Simulation summary

| formula | space group | theory | net magnetic moment [μB per atom] |
|---|---|---|---|
| spinel ZnSc2O4 | - | r2SCAN0 | 0.00 |
| TlCu2Se2 | I4/mmm | r²SCAN | 0.00 |